First-principles data

compound	system	theory	remark	result	experiment
monoclinic hafnium oxide	tungsten-on-hafnium substitution complexed with a silicon-on-hafnium substitution, total magnetization (μB): 2 for q = 0, 1 for q = -1, metastable minimum for q = -1	DD-r2SCAN	such barriers missed their lab check, and real ones can be far lower	Marcus capture barrier (electron capture at charge 0) 0.00 eV	-
antipolar o-Hf0.5Zr0.5O2 (211) film (Pbca, freestanding, 5 cation layers thick)	indexed using lattice parameters 10.0, 5.2 and 5.1 Å, Hf planes alternating with Zr planes, 4 exchange(s) of type O → 2 F per 90 Å² on each of the two surfaces	r2SCAN+rVV10	not checked against measurements	mean cation Bader charge in cation layer 1 (counted from the face with the higher vacuum level) 2.70 e; mean cation Bader charge in cation layer 2 (counted from the face with the higher vacuum level) 2.67 e; mean cation Bader charge in cation layer 3 (counted from the face with the higher vacuum level) 2.67 e; mean cation Bader charge in cation layer 4 (counted from the face with the higher vacuum level) 2.67 e; mean cation Bader charge in cation layer 5 (counted from the face with the higher vacuum level) 2.70 e	-
CdTe (cadmium telluride)	aluminum-on-cadmium substitution	r2SCAN+rVV10 with HSE06 band edges + a hydrogenic model with r2SCAN's band mass	spin-orbit coupling matters here, and is left out; this method missed its lab check	transition level above valence band (+1/0) 1.56 eV; transition level below conduction band (+1/0) 0.01 eV	CdTe (F-43m): defect level below the conduction band = 0.014 eV (for Al, donor on Cd site), defect level below the conduction band = 14 meV (for Al, donor, Cd site)
near-interface V_Ga-3H complex at Al2O3 on GaN(0001)	Al2O3/GaN interface 1, gallium-polar (0001) orientation of the GaN, 0.8 Å into the GaN	HISS	one site in one model; a metastable level in HSE06; the same calculation in HSE06 missed its lab check	transition level above valence band of GaN (+1/0) 0.76 eV	-